* hydroxylated m-HfO2(001) slab with 7.6 bridge-bonded OH per nm² of surface, surface O atom (bonded to 2 Hf, and to Hf of the adsorbate; 0.5 Å below the adsorbate-free surface's top heavy atom; one of 3 alike) beside the adsorbed product of the step O-H* + O-HfCl3* → (O)2HfCl2* + HCl (earlier: HfCl4 binds at O-H and loses Cl as HCl), coverage 0.95 per nm²: PBEsol ΔSCF on r2SCAN+rVV10 geometries (remark: its lab check passed, but had no case like this; the product may have lower forms) core-level O 1s binding energy (from the vacuum level of the adsorbate-free surface, calibrated to one measured line) 535.64 eV, core-level O 1s binding-energy shift (relative to the substrate's own line) 0.23 eV
* silanol-terminated SiO2 (α-cristobalite, (101) face) with 4.9 single ≡Si–OH sites per nm², O atom (in C3H7O2V; bonded to V) of the adsorbed product of the step O-VO(OiPr)2* + H → O-VO(OiPr)* + iPrOH (earlier: VO(OiPr)3 binds at O-H and loses OiPr as iPrOH), coverage 0.61 per nm²: HSE06 ΔSCF on r2SCAN+rVV10 geometries (remark: its lab check passed, but had no case like this; the product may have lower forms) core-level O 1s binding energy (from the vacuum level of the adsorbate-free surface, calibrated to one measured line) 536.22 eV, core-level O 1s binding-energy shift (relative to the substrate's own line) -1.74 eV
* hydroxylated hexagonal La2O3(0001) (10.0 OH/nm²), surface O atom (bonded to H and 3 La, and to Hf of the adsorbate; donating an H bond to O; 0.1 Å below the adsorbate-free surface's top heavy atom) beside the adsorbed product of the step O-Hf(NMe2)3* + H2O → O-Hf(NMe2)2(OH)* + HNMe2 (earlier: Hf(NMe2)4 binds at O-H and loses NMe2 as HNMe2), coverage 0.83 per nm²: PBEsol ΔSCF on r2SCAN+rVV10 geometries (remark: its lab check passed, but had no case like this; one of several forms of this termination; the surface is metastable, as it has a lower form; the product may have lower forms; a little less sure, as it converged slowly) core-level O 1s binding energy (from the vacuum level of the adsorbate-free surface, calibrated to one measured line) 534.23 eV
* hydroxylated m-ZrO2(-111) slab with 4.5 bridge-bonded OH per nm² of surface, surface O atom (bonded to H and Zr; accepting an H bond from O; 0.4 Å above the adsorbate-free surface's top heavy atom) beside intact adsorbed H2O2, coverage 0.75 per nm²: r2SCAN ΔSCF on r2SCAN+rVV10 geometries (remark: its lab check passed, but had no case like this; at best metastable, as a reacted form is lower; a bond of the surface opens) core-level O 1s binding energy (from the vacuum level of the adsorbate-free surface, calibrated to one measured line) 535.98 eV, core-level O 1s binding-energy shift (relative to the substrate's own line) 1.32 eV, initial-state part of the O 1s shift (relative to the substrate's own line) 0.10 eV, final-state (screening) part of the O 1s shift (relative to the substrate's own line) 1.22 eV
* hydroxyl-terminated α-Al2O3(0001) at a bridging OH coverage of 15.3 nm⁻², surface O atom (bonded to H and 2 Al, and to Al of the adsorbate; donating 2 H bonds to O; 0.2 Å above the adsorbate-free surface's top heavy atom) beside intact adsorbed Al(iBu)3, coverage 0.73 per nm²: HSE06 ΔSCF on r2SCAN+rVV10 geometries (remark: its lab check passed, but had no case like this) core-level O 1s binding energy (from the vacuum level of the adsorbate-free surface, calibrated to one measured line) 536.19 eV, core-level O 1s binding-energy shift (relative to the substrate's own line) 2.04 eV